ZnInGaO4 (R3m), N on O's site, ordered model, (3 Ga + 1 Zn)-coordinated O site, charge -1, no free-carrier scattering, 1e20 defects/cm³, averaged over directions; r2SCAN + T-matrix and Boltzmann transport (remark: this method missed its lab check on dopants that give free carriers; the real, disordered material conducts heat much less well); lattice thermal conductivity at 300 K (with only the defect's mass change): 24.8 W/(m K)
amorphous SiO2 with 4.1 OH per 100 Å² of surface, reaction O-H* + HfCl4 → O-HfCl3* + HCl at a full inhibitor layer of trimethoxy(phenyl)silane (bound by SiPh(OMe)3 + H* → SiC8H11O2* + CH4O; 2.1 per nm²), less one molecule per cell,, A = 1.45 nm² per cell; rev-vdW-DF2//r2SCAN+rVV10 (remark: not checked against measurements; one patch of a glass that a learned potential made; the reference layer relaxed to a lower form; the slab has a lower form); transition-state energy (relative to the separated reactants): -0.51 eV; activation barrier (from the adsorbed state): 0.64 eV; shift of the transition-state energy by the inhibitor (inhibited less uninhibited surface, each at its best site): -0.04 eV; reaction energy (from the separated reactants to the adsorbed products): -0.79 eV; reaction energy (from the separated reactants to the separated products): -0.44 eV
adsorbed SiH2 on amorphous HfO2 at an OH coverage of 6.7 groups per nm², not dissociated, surface concentration 0.84E14 cm-2; r2SCAN+rVV10 (remark: one small patch, and a learned potential made the glass; at best metastable, as a reacted form is lower in r2SCAN+rVV10; a bond of the surface opens); deformation energy of the surface: 3.58 eV; deformation energy of the adsorbate: 0.15 eV; interaction energy of the deformed adsorbate and surface: -4.69 eV; nonlocal dispersion term of the adsorption energy: -0.18 eV; zero-point energy change on adsorption: 0.18 eV; highest harmonic wavenumber of the adsorbate: 2221 cm-1
hydrogen-terminated silicon (111) with one Si-H bond per top-layer atom, etch step (*Si)3Si(OH) + H2O(g) + H2O(g) → (*Si)2Si(OH)2 + *SiH + H2O(g) (H2O breaking the Si-Si back bond, with a second H2O as the proton's relay), simulation cell of 1.15 nm²; transition-state theory on HSE06-D3(BJ)//r2SCAN+rVV10 with a ωB97M-V cluster correction (remark: r2SCAN+rVV10 missed its lab check on barriers); log10 of the rate constant of crossing the barrier in s⁻¹ (from the adsorbed state, 25 °C): -31.8; log10 of the rate constant of crossing the barrier in s⁻¹ (from the adsorbed state, 250 °C): -13.7; log10 of the rate constant of crossing the barrier in s⁻¹ (from the adsorbed state, 600 °C): -4.1
elementary step SiH2I* + * → SiHI* + H* on Mo(110); rev-vdW-DF2; Si-H distance in the transition state (breaking bond): 1.85 Å; magnitude of the transition state's imaginary frequency (rigid slab): 397 cm-1; net Bader charge on the adsorbate in the transition state: -0.62 e; zero-point correction to the forward barrier: -0.08 eV
Si/Ru(0001) (single adatom); GGA-PBEsol (remark: the same calculation in r2SCAN+rVV10 missed its lab check on barriers); hopping diffusion barrier in the easiest direction: 0.343 eV
perovskite SrTiO3 with 1 Hf for Ti in 8 formula units, stress-free; DFT-LDA (remark: not checked against measurements); energy relative to 0.875 perovskite SrTiO3 + 0.125 perovskite SrHfO3: 41.5 meV per formula unit
SiO2 film on the Si(110) substrate, O atom (bonded to 2 Si at 1.56 to 1.83 Å with an angle of 173°; 3.6 Å from the defect's centre; 3.5 Å into the amorphous SiO2 from the interface) at an O dangling bond (backed by one Si) (charge -1; 5.8 Å into the amorphous SiO2 from the interface) in a stack; r2SCAN ΔSCF on HSE06 geometries (remark: atoms' shifts narrowly missed their lab check; one small model of the interface; atoms move off their sites); core-level O 1s binding-energy shift (relative to the same atom without the defect): -2.55 eV